Computed values

compound  space group  system  theory  remark  work function [eV]
LiSnS₂(112̄0) slab  R3̄m, #166  film thickness 9.4 Å  hybrid DFT (HSE06)  -  4.66
La2SbSe  R-3m  (11-20) surface, 11.1 Å film  vdW-DF-cx  -  2.76
TaNi₄P₂(001) slab  P4₂/mnm, #136  film thickness 8.7 Å  DFT (PBEsol)  -  4.82
TiCo₆Al₅(010) slab  Cmmm, #65  film thickness 18.1 Å  BLYP  -  4.48
AuSnSb2  Cmmm  (100) surface, 5.9 Å film  DFT (r2SCAN)  -  3.61
Mn₄Al₃  -  (001)-oriented slab, slab thickness ca. 10 Å, Miller indices {100} in the underlying cubic lattice, Cd substitution at the outermost Al positions  DFT (PBEsol)  -  4.02
Ag₂CrBr₆  R3̄, #148  atomically thin sheet, N = 2 layers  rev-vdW-DF2  -  6.42
ordered Nb₂W₀.₅Mo₂.₅(110) slab  P4/mmm, #123  film thickness 4.5 Å  DFT (r2SCAN)  -  4.43
VSn2Se6  R-3  sheet, 2 layers  rVV10  not the ground state; doubtful  5.85
Sc₅Zn₄Al(101) slab  P4/mmm, #123  film thickness 13.0 Å  r2SCAN+rVV10  -  3.71
MgAgCu₂(100) slab  I4/mmm, #139  film thickness 7.7 Å  hybrid DFT (HSE06)  doubtful: the k-mesh, or the interpolation on it, may be too coarse  3.86
Ti5V3C2N2  Cm  (010) surface, 3.4 Å film  r2SCAN+rVV10  doubtful: the cells may be in different spin or electronic states, so their differences needn't come from the stated change  3.66
Sc2Hf3N4  P-3m1  (10-10) surface, 8.3 Å film  DFT (PBEsol)  -  3.70
BaMnFeAs₂(100) slab  I4̄m2, #119  film thickness 7.9 Å  HSE03  -  3.72
Ti₃WRu₂(110) slab  P4/mmm, #123  film thickness 8.7 Å  optB86b-vdW  -  4.72
V₃WCr(001) slab  C2/m, #12  film thickness 11.7 Å  hybrid DFT (HSE06)  -  3.70
ZrTiNbN3  I4mm  (110) surface, 4.4 Å film  DFT (r2SCAN)  -  2.63
orthorhombic Cu2GeSe3  Imm2  (010) surface, 17.5 Å film  DFT (r2SCAN)  -  4.81
AgCu5  Amm2  (110) surface, 6.7 Å film  BEEF-vdW  -  4.47
MgHfAs₂(101̄0) slab  R3̄m, #166  film thickness 4.4 Å  TM  -  4.52
Nb₅Ru₃(110) slab  P4/mmm, #123  film thickness 4.5 Å  r2SCAN+SOC  -  4.25
Au₅Ag₂In₃(001) slab  C2/c, #15  film thickness 7.7 Å  r2SCAN+SOC  -  4.49
CrP2  -  (100) film, about 7 Å thick, with W for the outermost Cr  DFT (r2SCAN)  -  4.61
Sc₃Mo₄(001) slab  I4/mmm, #139  film thickness 12.6 Å  hybrid DFT (HSE06)  -  2.95